DFT results

Formula & Space group & Case & Method & Remark & Result \\
\hline
Nb$_{5}$TaC$_{6}$ & R32 & under biaxial strain of -1% in the (0001) plane & PET-MAD-S 1.6 (machine-learned potential) & - & ΔE vs. the undeformed cell 5.445 meV per atom; average in-plane stress (σ$_{xx}$ + σ$_{yy}$)/2 (tensile > 0) -6.903 GPa \\
In6AlSb7 & R3m & +1.5% uniaxial strain along [1-100], other dimensions held & PBEsol & - & ΔE vs. the undeformed cell 1.782 meV per atom; tension-positive uniaxial stress 1.122 GPa \\
ordered Hf$_{0.5}$Ti$_{0.5}$Si$_{2}$ & F222 & under biaxial strain of +2.4% in the (001) plane & r2SCAN & doubtful & ΔE vs. the undeformed cell 15.65 meV per atom \\
Ga$_{2}$S$_{2}$Te & I4$_{1}$md & +1% uniaxial deformation along [100] & HSE06 & doubtful: the cell may not be fully relaxed & ΔE vs. the undeformed cell 0.233 meV per atom; tension-positive uniaxial stress 0.411 GPa \\
Pt$_{5}$Mn$_{3}$ & P2/m & +1% biaxial (001) strain at constant perpendicular cell length & PET-OMat-S (machine-learned potential) & - & ΔE vs. the undeformed cell 3.639 meV per atom; average in-plane stress (σ$_{xx}$ + σ$_{yy}$)/2 (tensile > 0) 3.795 GPa \\
CoPtNi2Si4 & Pm & +2% uniaxial strain along [100], other dimensions held & r2SCAN & doubtful & ΔE vs. the undeformed cell 4.845 meV per atom \\
NiCo$_{4}$ & Immm & under biaxial strain of -1.6% in the (100) plane & PET-OMat-S (machine-learned potential) & - & ΔE vs. the undeformed cell 6.451 meV per atom; average in-plane stress (σ$_{xx}$ + σ$_{yy}$)/2 (tensile > 0) -5.949 GPa \\
ordered PuSe$_{0.25}$S$_{0.75}$ & Pm$\bar{3}$m & under biaxial strain of +2.4% in the (001) plane & SevenNet-l3i5 (machine-learned potential) & - & ΔE vs. the undeformed cell 13.16 meV per atom; average in-plane stress (σ$_{xx}$ + σ$_{yy}$)/2 (tensile > 0) 3.716 GPa \\
ordered Hf$_{0.5}$Zr$_{0.5}$SnS$_{4}$ & P2/m & sheared by +6.75% between the [100] and [010] axes & SCAN+rVV10 & - & ΔE vs. the undeformed cell 14.33 meV per atom; shear stress 2.850 GPa \\
InHgTeI & P3m1 & under biaxial strain of -0.8% in the (0001) plane & MACE-MPA-0+D3(BJ) (machine-learned potential) & - & ΔE vs. the undeformed cell 0.691 meV per atom; average in-plane stress (σ$_{xx}$ + σ$_{yy}$)/2 (tensile > 0) -0.380 GPa \\
SnO$_{2}$ & Fd$\bar{3}$m & -2.4% uniaxial deformation along [110] & r2SCAN & - & ΔE vs. the undeformed cell 4.597 meV per atom; tension-positive uniaxial stress -3.897 GPa \\
UCs$_{2}$O$_{4}$ & I4/mmm & +2.25% biaxial (001) strain at constant perpendicular cell length & PET-OMat-S+D3(BJ) (machine-learned potential) & - & ΔE vs. the undeformed cell 9.695 meV per atom; average in-plane stress (σ$_{xx}$ + σ$_{yy}$)/2 (tensile > 0) 3.135 GPa \\
MnTbSb$_{2}$ & P4/nmm & under biaxial strain of -1.2% in the (001) plane & r2SCAN & doubtful: the cells may be in different spin or electronic states, so their differences needn't come from the stated change & ΔE vs. the undeformed cell -37.49 meV per atom \\
B2 PdMn & - & +2.4% biaxial (001) strain at constant perpendicular cell length & WC & not the ground state; doubtful & ΔE vs. the undeformed cell 13.70 meV per atom \\
Cd4SeTeS2 & Amm2 & -1.6% biaxial strain in the (100) plane & Stillinger-Weber (force field) & - & ΔE vs. the undeformed cell 4.903 meV per atom; average in-plane stress (σ$_{xx}$ + σ$_{yy}$)/2 (tensile > 0) -1.791 GPa \\
ordered LaIr$_{2}$Ge$_{0.5}$Si$_{1.5}$ & P$\bar{4}$m2 & under biaxial strain of -2.4% in the (001) plane & r2SCAN & - & ΔE vs. the undeformed cell 18.42 meV per atom; average in-plane stress (σ$_{xx}$ + σ$_{yy}$)/2 (tensile > 0) -6.912 GPa \\
PbY$_{6}$Ge$_{3}$Si$_{4}$ & P1 & under biaxial strain of -1.5% in the (001) plane & MACE-MPA-0 (machine-learned potential) & - & ΔE vs. the undeformed cell 4.561 meV per atom; average in-plane stress (σ$_{xx}$ + σ$_{yy}$)/2 (tensile > 0) -2.210 GPa \\
WGaInO$_{6}$ & P$\bar{3}$1c & -1% uniaxial deformation along [0001] & PBEsol & - & ΔE vs. the undeformed cell 0.615 meV per atom; tension-positive uniaxial stress -1.479 GPa \\
c-TiS$_{2}$ & - & sheared by +3.38% between the [001] and [110] axes & r2SCAN & - & ΔE vs. the undeformed cell 2.925 meV per atom; shear stress 1.448 GPa \\
Cu$_{7}$MgS$_{5}$Se$_{3}$ & P3m1 & under biaxial strain of +1% in the (0001) plane & PET-MAD-S 1.6 (machine-learned potential) & - & ΔE vs. the undeformed cell 1.324 meV per atom; average in-plane stress (σ$_{xx}$ + σ$_{yy}$)/2 (tensile > 0) 1.113 GPa \\
BiSc$_{2}$LiO$_{6}$ & R3 & under biaxial strain of -1.5% in the (0001) plane & r2SCAN & - & ΔE vs. the undeformed cell 4.602 meV per atom; average in-plane stress (σ$_{xx}$ + σ$_{yy}$)/2 (tensile > 0) -4.213 GPa \\
ordered Al$_{0.5}$Ga$_{0.5}$N & P3m1 & -2.4% uniaxial deformation along [11$\bar{2}$0] & MACE-MPA-0+D3(BJ) (machine-learned potential) & - & ΔE vs. the undeformed cell 5.694 meV per atom; tension-positive uniaxial stress -7.107 GPa \\
Ga$_{4}$Pb$_{4}$GeS$_{12}$ & P$\bar{4}$2$_{1}$c & +3.6% biaxial (001) strain at constant perpendicular cell length & PET-OMAD-S (machine-learned potential) & - & ΔE vs. the undeformed cell 12.60 meV per atom; average in-plane stress (σ$_{xx}$ + σ$_{yy}$)/2 (tensile > 0) 2.152 GPa \\
FeSbTe & P2$_{1}$/c & uniaxial ε_[100] = +2.25%, ε$_{⊥}$ = 0 & PET-OMAD-S (machine-learned potential) & - & ΔE vs. the undeformed cell 6.177 meV per atom; tension-positive uniaxial stress 4.322 GPa \\
ordered Mg$_{0.5}$Cd$_{0.5}$Te & Amm2 & uniaxial ε_[010] = +3%, ε$_{⊥}$ = 0 & PET-OMAD-S (machine-learned potential) & - & ΔE vs. the undeformed cell 2.862 meV per atom; tension-positive uniaxial stress 0.870 GPa \\
Fe3As2O8 & P-1 & +2% biaxial strain in the (001) plane & PET-OMat-S (machine-learned potential) & - & ΔE vs. the undeformed cell 3.376 meV per atom; average in-plane stress (σ$_{xx}$ + σ$_{yy}$)/2 (tensile > 0) 2.121 GPa \\
NiPd$_{2}$CoFe$_{4}$ & I4/mmm & under biaxial strain of +2.4% in the (001) plane & PBEsol & - & ΔE vs. the undeformed cell 9.664 meV per atom; average in-plane stress (σ$_{xx}$ + σ$_{yy}$)/2 (tensile > 0) 5.049 GPa \\
Ta$_{2}$SrO$_{6}$ & P4/mmm & under biaxial strain of +2% in the (001) plane & PET-OMAD-S (machine-learned potential) & - & ΔE vs. the undeformed cell 14.33 meV per atom; average in-plane stress (σ$_{xx}$ + σ$_{yy}$)/2 (tensile > 0) 8.128 GPa \\
Cu$_{3}$Pd$_{2}$Co$_{2}$ & Imm2 & +2% uniaxial deformation along [100] & MACE-MPA-0 (machine-learned potential) & - & ΔE vs. the undeformed cell 2.235 meV per atom; tension-positive uniaxial stress 2.701 GPa \\
TiVN2 & R-3m & -1.2% uniaxial strain along [11-20] & PET-OMAD-S (machine-learned potential) & - & ΔE vs. the undeformed cell 1.347 meV per atom; tension-positive uniaxial stress -4.181 GPa \\
Y$_{2}$Si$_{2}$O$_{7}$ & Fd$\bar{3}$m & -0.5% uniaxial deformation along [110] & PBEsol & - & ΔE vs. the undeformed cell 0.295 meV per atom; tension-positive uniaxial stress -1.769 GPa \\
Mg$_{2}$Pb$_{5}$Se$_{2}$Te$_{5}$ & R3m & +1.5% biaxial (0001) strain at constant perpendicular cell length & GFN1-xTB (tight binding) & - & ΔE vs. the undeformed cell 5.731 meV per atom; average in-plane stress (σ$_{xx}$ + σ$_{yy}$)/2 (tensile > 0) 2.243 GPa \\